{"compound": "oxygen vacancy with incorporated nitrogen near the interface between amorphous HfO2 and the amorphous SiO2 beneath it", "system": "depth in a-HfO2 = 2.0 Å, relative to interface 1", "method": "HISS", "remark": "one site in one model; the passivant doesn't stay bonded at the defect; a nearby site is lower; a lower state of another sort isn't counted; includes a wider rearrangement of the stack; the same calculation in HSE06 missed its lab check", "transition level above valence band of amorphous HfO2 (+4/+3) [eV]": 1.51}